DFT results

a Be4N4Si(010) slab (Cm, monoclinic) was studied in r2SCAN, where its VBM depth below vacuum equals 6.23 eV.

an As2ClO10Pr5(001) slab (C2/m, monoclinic) was studied in r2SCAN+rVV10 (remark: 4f levels left out), where its VBM depth below vacuum equals 5.70 eV.

Within r2SCAN+U, a MoO4Ta(100) slab (I4_1md, tetragonal) is found to have a VBM depth below vacuum of 5.85 eV.

a sodium indate(10-14) slab (R-3m, rhombohedral) was studied in r2SCAN, where its VBM depth below vacuum equals 5.27 eV.

a K2NiF4-type dicalcium germanate(001) slab was studied in r2SCAN, where its VBM depth below vacuum equals 4.67 eV.

The (11-20) surface of AcAg3Sc2O6 (P63/mcm) was studied in r2SCAN, where its VBM depth below vacuum equals 4.87 eV.

The (110) surface of zinc-blende GaAs (F-43m) was studied in r2SCAN, where its VBM depth below vacuum equals 5.15 eV. When the (110) surface of GaAs (F-43m) is measured, the ionisation energy is 5.47 eV ((110) face, 300 K, photoelectric threshold).

Within r2SCAN+U, a CuNi4O5(101) slab (C2/m, monoclinic) is found to have a VBM depth below vacuum of 4.64 eV.

Within r2SCAN+U, a ramsdellite manganese(IV) oxide(001) slab (Pnma, orthorhombic) is found to have a VBM depth below vacuum of 7.43 eV.

an As2Mg9Sb4(20-1) slab (C2/m, monoclinic) was studied in r2SCAN+rVV10, where its VBM depth below vacuum equals 3.83 eV.

Within r2SCAN, the (01-12) surface of SrBeO2 (P3121) is found to have a VBM depth below vacuum of 4.78 eV.

Within r2SCAN, the (010) surface of Li5BeMn2N3S (Pc) is found to have a VBM depth below vacuum of 2.89 eV.

an AgCsMoS4(100) slab (I-4, tetragonal) was studied in r2SCAN+rVV10, where its VBM depth below vacuum equals 5.83 eV.

Within r2SCAN+U, a manganese metagermanate ilmenite(0001) slab is found to have a VBM depth below vacuum of 4.53 eV.

Within r2SCAN, a NaCl-type lithium bromide(100) slab is found to have a VBM depth below vacuum of 6.93 eV.

an AuCrS2(10-10) slab (P6_3/mmc, hexagonal) was studied in r2SCAN, where its VBM depth below vacuum equals 5.83 eV.

an As2In2TeZn(010) slab (Pmn2_1, orthorhombic) was studied in r2SCAN, where its VBM depth below vacuum equals 5.15 eV.

Within r2SCAN+rVV10, a Cu2FNO4(010) slab (Fdd2, orthorhombic) is found to have a VBM depth below vacuum of 6.00 eV.

a Cu2La2O10Tc3(100) slab (P2_1/c, monoclinic) was studied in r2SCAN+U, where its VBM depth below vacuum equals 5.54 eV.

Within r2SCAN, a chlorine(V) fluoride(120) slab (I4, tetragonal) is found to have a VBM depth below vacuum of 9.59 eV.

Within r2SCAN+rVV10, a MgS4Y2(001) slab (I-4m2, tetragonal) is found to have a VBM depth below vacuum of 6.39 eV.

Within r2SCAN+rVV10, the (001) surface of C10H8 (P21/c) is found to have a VBM depth below vacuum of 5.11 eV.

Within r2SCAN, a wurtzite beryllium monoxide(10-10) slab (P6_3mc, hexagonal) is found to have a VBM depth below vacuum of 7.35 eV.

Within r2SCAN, an AgCs2Sb(100) slab (Cmcm, orthorhombic) is found to have a VBM depth below vacuum of 1.72 eV.

Within r2SCAN, the (100) surface of Ag4TeO5 (C2/c) is found to have a VBM depth below vacuum of 5.52 eV.

a neodymium ferrite perovskite(112) slab was studied in r2SCAN+U (remark: 4f levels left out), where its VBM depth below vacuum equals 5.81 eV.

Within r2SCAN+U, the (010) surface of LiMg2Fe3O4(BO3)2 (Pbam) is found to have a VBM depth below vacuum of 4.91 eV.

Within r2SCAN, a bismuth orthophosphate(010) slab (C2/c, monoclinic) is found to have a VBM depth below vacuum of 7.43 eV.

a GaInS4Zn(100) slab (I-4, tetragonal) was studied in r2SCAN+rVV10, where its VBM depth below vacuum equals 6.51 eV.

Within r2SCAN+U, a CuFeO5SrY(112) slab (P4/nmm, tetragonal) is found to have a VBM depth below vacuum of 5.36 eV.

Within r2SCAN, a CrO32Pt8S7(001) slab (P-4, tetragonal) (no spin) is found to have a VBM depth below vacuum of 5.07 eV.

a Be2N3P(100) slab (Cmc2_1, orthorhombic) was studied in r2SCAN, where its VBM depth below vacuum equals 6.45 eV.